Simulation summary

r2SCAN+rVV10 shifted to the HSE06 gap gives orthorhombic La2BaSe4 (#62) a theoretical excess of the optical onset over the energy gap of 0.59 eV, a direct absorption onset at α = 10 μm⁻¹ of 3.26 eV, a direct absorption coefficient at 589 nm of 0.00 per μm and a theoretical maximum power conversion efficiency of a 0.5 μm thick solar cell from direct absorption of 6.7 %.
r2SCAN shifted to the HSE06 gap gives tetragonal Pu3BiRb4O12 (#139) a theoretical excess of the optical onset over the energy gap of 0.08 eV, a direct absorption onset at α = 10 μm⁻¹ of 2.52 eV, a direct absorption coefficient at 589 nm of 3.4 per μm and a theoretical maximum power conversion efficiency of a 0.5 μm thick solar cell from direct absorption of 20.6 %.
r2SCAN shifted to the HSE06 gap gives monoclinic PuY2Li3S6 (#12) a theoretical excess of the optical onset over the energy gap of 0.50 eV, a direct absorption onset at α = 10 μm⁻¹ of 4.08 eV, a direct absorption coefficient at 589 nm of 0.00 per μm and a theoretical maximum power conversion efficiency of a 0.5 μm thick solar cell from direct absorption of 7.3 %.
r2SCAN+U shifted to the HSE06 gap gives triclinic MoVSrO6 (#1) a theoretical excess of the optical onset over the energy gap of 0.07 eV, a direct absorption onset at α = 10 μm⁻¹ of 4.85 eV, a direct absorption coefficient at 589 nm of 0.00 per μm and a theoretical maximum power conversion efficiency of a 0.5 μm thick solar cell from direct absorption of 9.4 %.
r2SCAN+rVV10 shifted to the HSE06 gap predicts that monoclinic Ba2As3 (#14) has a theoretical excess of the optical onset over the energy gap of 0.24 eV, a direct absorption onset at α = 10 μm⁻¹ of 1.61 eV, a direct absorption coefficient at 589 nm of 22 per μm and a theoretical maximum power conversion efficiency of a 0.5 μm thick solar cell from direct absorption of 26.2 %.
r2SCAN shifted to the HSE06 gap gives monoclinic NpLi3Se4 (#13) a theoretical excess of the optical onset over the energy gap of 0.25 eV, a direct absorption onset at α = 10 μm⁻¹ of 1.02 eV, a direct absorption coefficient at 589 nm of 23 per μm and a theoretical maximum power conversion efficiency of a 0.5 μm thick solar cell from direct absorption of 20.7 %.
r2SCAN+rVV10 shifted to the HSE06 gap gives monoclinic Bi3YSe6 (#11) a theoretical excess of the optical onset over the energy gap of 0.24 eV, a direct absorption onset at α = 10 μm⁻¹ of 2.24 eV, a direct absorption coefficient at 589 nm of 4.7 per μm and a theoretical maximum power conversion efficiency of a 0.5 μm thick solar cell from direct absorption of 24.1 %.
r2SCAN shifted to the HSE06 gap predicts that tetragonal Bi5Rh5Nb4 (#82) has a theoretical excess of the optical onset over the energy gap of 0.45 eV, a direct absorption onset at α = 10 μm⁻¹ of 1.81 eV, a direct absorption coefficient at 589 nm of 40 per μm and a theoretical maximum power conversion efficiency of a 0.5 μm thick solar cell from direct absorption of 19.8 %.